First-principles data

At the DFT-PBEsol level, cadmium selenide (space group No. 186) (wurtzite, (0001)[2-1-10] shear, all other stress components relaxed) (remark: not checked against measurements) shows a shear strain (engineering) at peak stress of 28 %.

At the DFT-PBEsol level, titanium disilicide (space group No. 180) (C40, [-12-10](0001) shear, all other σ_ij = 0) (remark: not checked against measurements; in r2SCAN an instability sets in before the peak) shows a shear strain (engineering) at peak stress of 28 %.

At the DFT-PBEsol level, scandium trialuminide (space group No. 221) (L1₂, sheared along [001] on (110), normal and other shear stresses relaxed) (remark: not checked against measurements; in r2SCAN an instability sets in before the peak) shows a shear strain (engineering) at peak stress of 36.8 %.

According to RPBE, CuPd (space group No. 221) (shear plane (110), shear direction [1-11], remaining stresses zero) (remark: not checked against measurements; so low a stress is rough, and there may be a later peak; in r2SCAN an instability sets in before the peak) has a shear strain (engineering) at peak stress of 9.6 %.

At the RPBE level, iron (space group No. 229) (shear plane (110), shear direction [001], remaining stresses zero) (remark: not checked against measurements; functionals differ widely for this metal; in PBEsol an instability sets in before the peak) shows a shear strain (engineering) at peak stress of 28 %.

At the DFT-r2SCAN level, aluminum nitride (space group No. 216) (shear plane (111), shear direction [-1-12], remaining stresses zero) (remark: not checked against measurements; in r2SCAN an instability sets in before the peak) shows a shear strain (engineering) at peak stress of 35 %.

According to DFT-r2SCAN, indium(III) oxide (space group No. 206) (C-type structure, [1-11] shear on the (011) plane, all other stress components zero) (remark: not checked against measurements; earlier instabilities weren't tested) has a shear strain (engineering) at peak stress of 24.5 %.

At the optB88-vdW level, hafnium disulphide (space group No. 164) (1T, (0001)[-1100] shear, other stresses relaxed) (remark: not checked against measurements; the indices depend on the axes' setting, which may be turned 180° about c from the usual one) shows a shear strain (engineering) at peak stress of 12.2 %.

According to RPBE, ZnTe (space group F-43m) (in shear on (111) along [-1-12], other stresses relaxed) (remark: not checked against measurements) has a shear strain (engineering) at peak stress of 28 %.

According to DFT-PBEsol, copper dialuminide (space group No. 140) (C16, [11-1](011) shear, all other σ_ij = 0) (remark: not checked against measurements) has a shear strain (engineering) at peak stress of 22.8 %.

According to RPBE, cobalt aluminide (space group No. 221) (shear plane (112), shear direction [-1-11], remaining stresses zero) (remark: not checked against measurements) has a shear strain (engineering) at peak stress of 35 %.